Simulation summary

GW (G0W0@r2SCAN) run on NaBaHgBi (space group F-43m), +1% biaxial strain in the (111) plane finished: calculated E_g (direct) = 1.205 eV
HSE06+D3(BJ) run on C17H22B10 (space group P-1), 2 GPa finished: calculated E_g (direct) = 2.650 eV, directionally averaged hole effective mass (harmonic mean) = 2.934 m_e
HSE06+D3 run on In5Ga3Te4Se4 (space group P3m1), -1% biaxial strain in the (0001) plane finished: calculated E_g (direct) = 0.907 eV, strain energy = 1.844 meV atom⁻¹, average in-plane stress (σ_xx + σ_yy)/2 (tensile > 0) = -0.898 GPa
DFT (PBEsol) run on HfSi4C5 (space group R3m) finished: calculated E_g (direct) = 1.101 eV
HSE06 hybrid DFT run on RuIn3 (space group P4_2/mnm), +1.5% equibiaxial strain in (110) finished: calculated E_g (direct) = 0.990 eV, strain energy = 4.970 meV atom⁻¹, average in-plane stress (σ_xx + σ_yy)/2 (tensile > 0) = 2.646 GPa
HSEsol run on pyrite-type GeN2, -1% equibiaxial strain in (001) finished: calculated E_g (direct) = 4.521 eV
r2SCAN meta-GGA run on AgBiSiSe4 (space group I-4) finished: calculated E_g (direct) = 1.601 eV
HSE06 hybrid DFT run on AlGa6As7 (space group R3m) finished: calculated E_g (direct) = 1.454 eV
r2SCAN meta-GGA run on Ta2SnO6 (space group C2/m), -1.6% equibiaxial strain in (001) finished: calculated E_g (direct) = 2.928 eV
GW (G0W0@HSE06) run on Ba3SnO5 (space group P-43m), cell parameters taken from Ba3GeO5 finished: calculated E_g (direct) = 3.273 eV
MGGAC run on Ag2CaCl4 (space group C2/m) finished: calculated E_g (direct) = 3.191 eV
DFT (PBEsol) run on MgGeIn2Sb2O8 (space group Cm), cell parameters taken from MgGeAl2In2O8 finished: calculated E_g (direct) = 1.446 eV